Relaxed structures from a DFT study of the aqueous oxidation of the Si-Ge bond of SiH(GeH3)2-GeH3 (a cluster model of SiGe) by H2O2 with F⁻; 3 further explicit waters, its parts already together, multistep oxidation

They can include metastable forms and fragments. Learned potentials proposed many of the starting structures.

The reactants' complex (1 F, 3 Ge, 18 H, 5 O and 1 Si atoms, charge -1, singlet), relaxed in B3LYP-D4 in a continuum of water:
28
pbc="F F F"
Ge -0.179 1.85 -2.889
Si 0.433 0.245 -1.228
Ge 2.631 0.696 -0.407
Ge 0.324 -1.972 -2.109
O -2.281 -1.906 2.281
O -1.593 -2.264 1.06
F -2.03 0.616 2.39
O 0.514 0.634 2.825
O -2.833 2.3 0.569
O 0.926 -1.921 1.975
H 0.777 1.776 -4.097
H -1.615 1.599 -3.399
H -0.12 3.284 -2.32
H -0.53 0.366 -0.105
H 3.595 0.999 -1.574
H 2.624 1.916 0.54
H 3.198 -0.509 0.374
H 1.26 -2.104 -3.33
H 0.765 -3.011 -1.058
H -1.108 -2.325 -2.567
H -2.213 -0.896 2.298
H -0.635 -2.202 1.329
H 0.924 1.288 2.24
H -0.469 0.691 2.643
H -2.322 2.112 -0.232
H -2.51 1.639 1.24
H 1.604 -1.927 1.282
H 0.865 -0.974 2.267

The products' complex (1 F, 3 Ge, 18 H, 5 O and 1 Si atoms, charge -1, singlet), relaxed in B3LYP-D4 in a continuum of water:
28
pbc="F F F"
Ge -3.34 0.676 -2.161
Si -1.94 1.156 -0.277
Ge -2.177 -0.533 1.399
Ge 0.458 2.264 -2.038
O 0.832 -1.402 -1.06
O -0.343 1.23 -0.742
F 2.3 -1.487 1.149
O 1.546 1.049 1.436
O 4.888 -1.662 0.872
O 0.878 -2.63 3.024
H -4.815 0.569 -1.72
H -2.937 -0.664 -2.813
H -3.244 1.777 -3.239
H -2.346 2.474 0.291
H -1.255 -0.28 2.61
H -3.637 -0.541 1.901
H -1.858 -1.929 0.83
H 1.948 2.177 -1.701
H -0.131 3.673 -1.879
H 0.092 1.614 -3.378
H 0.409 -0.526 -0.979
H 1.392 -1.469 -0.247
H 1.851 0.112 1.356
H 0.9 1.148 0.711
H 5.144 -0.914 0.313
H 3.9 -1.581 0.966
H 0.067 -2.102 3.066
H 1.417 -2.198 2.31

An intermediate (1 F, 3 Ge, 18 H, 5 O and 1 Si atoms, charge -1, singlet), relaxed in B3LYP-D4 in a continuum of water:
28
pbc="F F F"
Ge -1.71 0.515 2.08
Si 0.52 0.009 1.363
Ge 1.134 -0.852 3.692
Ge 0.915 -2.166 0.414
O -0.027 2.026 -0.499
O 0.22 0.585 -0.434
F -1.946 0.744 -3.786
O 0.333 2.248 -3.217
O 2.126 0.278 -2.373
O -1.902 -0.357 -1.651
H -2.36 -0.747 2.699
H -2.674 1.011 0.971
H -1.729 1.59 3.195
H 1.571 1.058 1.501
H 1.014 0.226 4.826
H 0.345 -2.06 4.306
H 2.623 -1.321 3.853
H 2.378 -2.604 0.671
H 0.022 -3.196 1.147
H 0.658 -2.344 -1.103
H 0.073 2.193 -1.474
H -1.081 -0.029 -1.161
H -0.459 1.774 -3.54
H 1.026 1.553 -3.152
H 2.044 -0.609 -2.752
H 1.492 0.287 -1.613
H -2.651 -0.083 -1.097
H -1.954 0.271 -2.866
